Calculated properties

Calculations on an O atom (bonded to 2 In and 1 Zn; 3.18 Å from the defect) at interstitial H (charge -1; as a hydroxyl; nearest metals Zn at 2.4 Å, Ga at 2.7 Å, In at 2.8 Å, In at 2.9 Å and Zn at 3.3 Å) in a-InGaZnO4 with r²SCAN (remark: not checked against measurements; a learned potential made the glass; metals trap two of the electrons, and in HSE06 such forms are almost never as stable as charge +1; includes a lasting rearrangement of the glass; without the cell's charged background, about 0.2 eV higher per unit of positive charge; with the core hole its sign may differ) yield an O 1s binding energy shift in the initial-state approximation, relative to the O mean in the pristine film of -0.37 eV and an initial-state oxygen 1s core-electron binding energy minus that of the same atom without the defect of -0.21 eV.